Simulation summary

r²SCAN+rVV10, for the best-conducting or the mean polarisation gives Pd2SnSe3 [P-3m1] (remark: above a zero of ε1 at 1.45 eV that is too damped to count) an energy of the first plasmon for the polarisation of highest conductivity or averaged over polarisations of 18.45 eV.

r2SCAN meta-GGA predicts that a (10-13) slab of CaAuP [P63/mmc] has a work function Φ of 2.81 eV.

r2SCAN meta-GGA gives a (105) slab of YAgIn2 [I4/mmm] (remark: perhaps lowered by a distortion) a surface energy of 1.03 J/m^2.

G₀W₀@r²SCAN, with spin-orbit coupling where it matters, averaged at 300 K, over all directions gives distorted-rutile NbO2 [I41/a] an average electron effective mass (G0W0) of 2.14 m₀.